Computed values

Crystal & Symmetry & Method & R2SCAN gap with the coupling [eV] \\
\hline
TlIn(SeO$_{4}$)$_{2}$ & C2/m & r2SCAN+SOC & 3.41 \\
La$_{3}$In$_{5}$S$_{12}$ & Ia-3d & r2SCAN+SOC & 2.01 \\
SrGaAlTe$_{4}$ & P4/nbm & r2SCAN+SOC & 1.03 \\
C$_{23}$H$_{18}$Ag$_{2}$N$_{12}$ & P1 & r2SCAN+SOC & 2.52 \\
pyrite ferrous disulfide & - & r2SCAN+SOC & 0.91 \\
C$_{8}$H$_{7}$Cl$_{2}$N$_{3}$S & P-1 & r2SCAN+SOC & 2.25 \\
Cs$_{3}$AuF$_{2}$ & Pmc2$_{1}$ & r2SCAN+SOC & 2.66 \\
Cs$_{3}$InO$_{3}$ & P2$_{1}$/c & r2SCAN+SOC & 2.89 \\
CsNa$_{2}$VO$_{4}$ & I-42m & r2SCAN+SOC & 3.94 \\
Ba$_{3}$CdTi$_{2}$O$_{8}$ & P-3m1 & r2SCAN+SOC & 4.64 \\
Cs$_{3}$P$_{2}$Cl$_{9}$ & P-3m1 & r2SCAN+SOC & 2.18 \\
Cs$_{2}$Cu$_{2}$TiS$_{4}$ & P4$_{2}$/mcm & r2SCAN+SOC & 1.76 \\